At the rev-vdW-DF2 level, the reaction N2* → 2 N* on Si-terminated NbSi2(10-12) precovered with 5.9 N per nm² (periodic surface cell of 1.53 square nanometres) (remark: the surface itself rearranges; counts from the reactant's rearranged layer) shows a transition-state N–N bond length for the bond being broken of 1.99 angstrom, an imaginary frequency of the transition state (magnitude, rigid slab) of 350 1/cm, a net charge on the adsorbate at the saddle point (Bader partitioning) of -2.84 e and a ZPE difference between transition state and initial state of -0.05 eV.